{"formula": "perovskite barium hafnium sulfide(001) surface", "case": "3.5 Å film", "xc": "r²SCAN", "CBM depth below vacuum [eV]": 3.95}
{"formula": "CaPd4Ge2", "sg": "P42/mnm", "case": "(001) surface, 3.9 Å film", "xc": "r²SCAN", "surface energy per unit area [J/m²]": 1.34}
{"formula": "ordered Sn0.125Ge0.875", "sg": "P-4m2", "case": "point defect Va_Ge (q = 0) (site 2 of 4), 32-atom cell", "xc": "HSE", "calculated HOMO-LUMO gap [eV]": 0.000}
{"formula": "Mg2Cd4SSe5", "sg": "P1", "xc": "r²SCAN", "heat of formation [eV/atom]": -1.00}
{"formula": "Pb3SnSe2Te2(010) surface", "sg": "Cm", "case": "8.8 Å film", "xc": "GGA-PBEsol", "surface energy per unit area [J/m²]": 0.32}
{"formula": "ZrIrP", "sg": "P31m", "case": "point defect Fe_Ir, 1 in 9", "xc": "HSEsol", "density of states within about 0.4 eV of the Fermi energy [states/eV per atom]": 0.335, "spin polarisation of the electronic states near the Fermi level [%]": 1.94, "total spin moment ms of the cell [Bohr magnetons]": 3.619, "highest spin moment of any atom [Bohr magnetons]": 2.720}
{"formula": "NaLi2CrO4(100) surface", "sg": "I-42m", "case": "7.5 Å film", "xc": "GGA-PBEsol", "magnetization M [μB per atom]": 0.12}
{"formula": "TiSn2PtS8", "sg": "P2/m", "case": "point defect H_i (q = 0), 24-atom cell", "xc": "rVV10", "density of states within about 0.4 eV of the Fermi energy [states/eV per atom]": 0.153}
{"formula": "TaW2S5Se", "sg": "Cm", "case": "point defect P_S (site 3 of 3), 20% P", "xc": "LDA (VWN)", "density of states within about 0.4 eV of the Fermi energy [states/eV per atom]": 0.538}
{"formula": "Al10Ge2O19", "sg": "Cmc2_1", "case": "point defect P_O (site 15 of 15), 1 in 38", "xc": "DFT-LDA", "remark": "doubtful: the moment doesn't fit the electron count, so bands are partly filled on this k-mesh", "calculated largest energy gap near the Fermi level [eV]": 0.336, "calculated HOMO-LUMO gap [eV]": 0.000}
{"formula": "Ca3Cu4Si2", "sg": "C2/m", "xc": "GGA-PBEsol", "calculated band-gap energy [eV]": 0.00}
{"formula": "ordered EuSe0.5S1.5", "sg": "Imm2", "xc": "SOGGA", "remark": "doubtful: it includes the strain energy of another functional's geometry", "alloy formation enthalpy from the Immm parent compounds EuSe2 and EuS2 [meV per atom]": -10.14}
{"formula": "BaCaCd", "sg": "P2_1/m", "xc": "GGA-PBEsol", "average volume per atom [A^3/atom]": 39.7}
{"formula": "Ti2Ta2Ru3Cu", "sg": "R3m", "case": "(11-20) surface, 10.9 Å film", "xc": "vdW-DF2", "E_vac − EF [eV]": 4.68}
{"formula": "BeZnS2", "sg": "I-42d", "case": "(110) surface, 7.2 Å film", "xc": "r2SCAN+D3(BJ)", "CBM depth below vacuum [eV]": 2.86}
{"formula": "Ruddlesden-Popper strontium orthotitanate", "case": "point defect Ta_Ti, 1 in 9", "xc": "GGA-PBEsol", "ΔE_sub [eV]": 0.78}